DFT results

BLYP run on Ir₂Co (space group C2/m) finished: magnetic moment per atom = 0.6 μB/atom
r²SCAN run on Co₂PtNiAl₂ (space group P4mm) finished: magnetic moment per atom = 0.3 μB/atom
vdW-DF2 run on (010) NbCo₆Al₅ surface (space group Cmmm), 12.2 Å film finished: magnetic moment per atom = 0.0 μB/atom
HISS run on Fe4CoSi (space group P4/mmm), (101) surface, 10.6 Å film finished: magnetic moment per atom = 2.2 μB/atom
DFT-LDA run on MnAl4 (space group I4/m), (110) surface, 13.2 Å film finished: magnetic moment per atom = 0.3 μB/atom
BEEF-vdW run on (110) VRuIrGa surface (space group F4̄3m), 8.5 Å film finished: magnetic moment per atom = 0.0 μB/atom
BEEF-vdW run on (001) CrRu₂ surface (space group C2/m), 12.0 Å film finished: magnetic moment per atom = 0.3 μB/atom
r²SCAN run on (100) Fe₈Ir surface (space group I4/mmm), 8.5 Å film finished: magnetic moment per atom = 2.7 μB/atom
vdW-DF-C09 run on Fe₂HfSi₂ (space group Pbcm) finished: magnetic moment per atom = 0.2 μB/atom
GGA-PBEsol run on NpAs (space group Fm-3m), (001) surface, 11.4 Å film finished: magnetic moment per atom = 1.9 μB/atom
r²SCAN run on Hf₅Co₄Zn (space group P4/mmm) finished: magnetic moment per atom = 0.4 μB/atom
r²SCAN run on Pt4AgCu5, (101) film, about 8 Å thick ({501} on the underlying tetragonal axes), with Ni for the outermost Cu finished: magnetic moment per atom = 0.1 μB/atom
EV93 run on (112̄0) TiVN surface (space group P3m1), 5.8 Å film finished: magnetic moment per atom = 0.2 μB/atom
vdW-DF-C09 run on (101) K₂MnCl₄Br₂ surface (space group I4/mmm), 11.3 Å film finished: magnetic moment per atom = 0.3 μB/atom
r²SCAN run on (110) barium vanadium sulfide surface (space group C222₁), 11.4 Å film finished: magnetic moment per atom = 0.2 μB/atom
r²SCAN+rVV10 run on NaCrF6 (space group Fm-3m), (001) surface, 8.1 Å film finished: magnetic moment per atom = 0.1 μB/atom
r²SCAN+rVV10 run on MoFe₄ (space group I4/m) (remark: doubtful) finished: magnetic moment per atom = 1.8 μB/atom
DFT-LDA run on ZrVSe₄ (space group P2/m), freestanding sheet, 2 layers finished: magnetic moment per atom = 0.2 μB/atom
HSE run on Pd₄Cu₃Ga₂, slab cut parallel to the (101̄0) plane, about 7 Å thick (on the ordered crystal's own axes), with Mn for the outermost Cu finished: magnetic moment per atom = 0.5 μB/atom
DFT-LDA run on (112̄0) UCu₂P₂ surface (space group P3̄m1), 5.8 Å film finished: magnetic moment per atom = 0.4 μB/atom
GGA-PBEsol run on Li4NpO5 (space group I4/m) finished: magnetic moment per atom = 0.1 μB/atom
r²SCAN run on VCrFe₅ (space group I4mm) (remark: doubtful) finished: magnetic moment per atom = 1.5 μB/atom
r²SCAN run on Mg6MnGa2, (10-10) film, about 14 Å thick (on the ordered crystal's own axes), with Sn for the outermost Ga finished: magnetic moment per atom = 0.4 μB/atom
GGA-PBEsol run on (010) RuCo₄Ni surface (space group Amm2), 3.8 Å film finished: magnetic moment per atom = 1.4 μB/atom